formula, system, theory, remark, zero-point energy correction to the reaction energy (relative to the free gas and the empty glass) [eV]
amorphous ZrO2, "reaction Zr-O + HCl → Zr-Cl + H-O of one molecule with one Zr-O bond, at one 2.02 Å bond picked as typical, with the attacked Zr bonded to 7 O, and the leaving O to 3 Zr at angles of 107° and 145° to the bond", r²SCAN+rVV10, a learned potential made the glass; other bonds change too; the molecule falls apart with no barrier; the attacked bond doesn't fully break, 0.20